Simulation summary

RPBE on rescaled r2SCAN geometries predicts that cleavage through a sheet of Ge on Ag sites in the (111) plane of Ag (No. 225) (Γ_Ge = 3.42 nm⁻² (1 per 4 primitive 2D cells), cell charge q = 0, cleaved between atomic planes spaced by 2.37 Å) (remark: not checked against measurements) has a change in unrelaxed cleavage energy per Ge atom with respect to the pristine crystal of -0.20 eV, an ideal cleavage strength (rigid separation, estimated at the opening where the r2SCAN stress peaks) of 8.11 GPa and a relative change in peak traction compared with the pure crystal, estimated at the r2SCAN peak opening of -7.0 %.